Calculated properties

[PBEsol] orthorhombic ordered Sn0.5Si0.5O2 [#65], -2% biaxial strain in the (001) plane: lattice constant a = 6.150 Å, lattice constant b = 6.308 Å, lattice constant c = 2.999 Å, density = 6.017 g/cm³, mean distance to the nearest neighbour = 1.823 Å, shortest distance from O to its first shell of neighbours = 1.726 Å
[PBEsol] orthorhombic LiCo2O4 [#74]: lattice constant a = 5.555 Å, lattice constant b = 5.659 Å, lattice constant c = 7.990 Å, density = 4.992 g/cm³, mean distance to the nearest neighbour = 1.838 Å